DFT results

[GGA-PBEsol] Mn2NiPdAl4 [Pmmm], 1 + 1 superlattice: E_f = -0.51 eV/atom
[SevenNet-0 (machine-learned potential)] CaFeRuNi3 [P6/mmm], 2 + 2 superlattice: E_f = 0.03 eV/atom
[WC] ZrTiMn2Co2 [P-4m2], superlattice with a 2 + 2 repeat (remark: doubtful: it includes the strain energy of another functional's geometry): E_f = -0.28 eV/atom
[LDA] Sr4CuAuBi2 [P4/mmm], superlattice with a 1 + 1 repeat (remark: doubtful: it includes the strain energy of another functional's geometry): E_f = -0.66 eV/atom
[GGA-PBEsol] HfV2As [Cmcm]: E_f = -0.53 eV/atom
[GGA-PBEsol] VCrB2 [C2/m], superlattice with a 4 + 4 repeat: E_f = -0.74 eV/atom
[SevenNet-l3i5 (machine-learned potential)] CoIr2PdSi4 [Pm]: E_f = -0.62 eV/atom
[GGA-PBEsol] Hf3Zr3Pt4Ni2 [Pm], superlattice with a 1 + 1 repeat: E_f = -0.89 eV/atom
[r²SCAN] Ta3Ti3Ge2 [R32], superlattice with a 1 + 1 repeat: E_f = -0.31 eV/atom
[PET-OMAD-S (machine-learned potential)] Y2ZnAl [P4/mmm]: E_f = -0.41 eV/atom
[OFR2] Hf2Pd2Ni2ZnGa [P-4m2], superlattice with a 1 + 1 repeat: E_f = -0.57 eV/atom
[GGA-PBEsol] SrRhNiBi2 [P4/nmm]: E_f = -0.38 eV/atom
[GGA-PBEsol] ReMoB2 [I-4m2], superlattice with a 1 + 1 repeat: E_f = -0.34 eV/atom
[MACE-MPA-0 (machine-learned potential)] In2SeS [P4/nmm], 4 + 4 superlattice: E_f = -0.41 eV/atom
[r²SCAN] ordered MoAs0.5P0.5 [Pmm2], superlattice with a 2 + 2 repeat: E_f = -0.48 eV/atom
[SevenNet-l3i5 (machine-learned potential)] CoIr2PdSi2Ge2 [Pm], superlattice with a 1 + 1 repeat: E_f = -0.47 eV/atom
[PET-MAD-S 1.6 (machine-learned potential)] CaCuAuSn2 [P2/c], superlattice with a 2 + 2 repeat: E_f = -0.40 eV/atom
[rVV10] ordered Zr0.5Ti0.5Se2 [C2/m]: E_f = -1.18 eV/atom
[OFR2] Ta2Ti2WRu3 [P4mm], 2 + 2 superlattice: E_f = -0.45 eV/atom
[GGA-PBEsol] TiFeIrAl [F-43m]: E_f = -0.83 eV/atom
[GGA-PBEsol] HfZrTi2N4 [P2/m]: E_f = -1.93 eV/atom
[GGA-PBEsol] MgIrZn [Amm2]: E_f = -0.29 eV/atom
[WC] HfZrNi4Si4 [Cmmm], superlattice with a 1 + 1 repeat (remark: doubtful: it includes the strain energy of another functional's geometry): E_f = -0.84 eV/atom
[GGA-PBEsol] Nb5Ag [Cmmm]: E_f = 0.10 eV/atom